Calculated properties

NbRu5NiAl5 [I-4m2], neutral N in an interstitial position, 24-atom cell by vdW-DF-cx => density of states within about 0.4 eV of the Fermi level 0.276 states/eV per atom
L12 NbRu3 by MS-B86bl => density of states within about 0.4 eV of the Fermi level 1.079 states/eV per atom
YB4 [P4/mbm], La substituting for Y, 1 in 8 by DFT-HSE06 => density of states within about 0.4 eV of the Fermi level 0.097 states/eV per atom
Ti10B5CSi4 [Pm] by DFT-HSE06 => density of states within about 0.4 eV of the Fermi level 0.333 states/eV per atom
La4SbSe3 [I4/mmm], Bi-on-Sb substitution, 1 in 5 by DFT-PBEsol => density of states within about 0.4 eV of the Fermi level 0.566 states/eV per atom
MgNiSi [I4/mmm], neutral Si-on-Mg antisite, 30-atom cell by DFT (LDA) => density of states within about 0.4 eV of the Fermi level 0.462 states/eV per atom
CaPt2AlGe [P4/nmm] by DFT-r2SCAN => density of states within about 0.4 eV of the Fermi level 0.513 states/eV per atom
Pt2AuCu5 [I4/mmm] by DFT (LDA) => density of states within about 0.4 eV of the Fermi level 0.416 states/eV per atom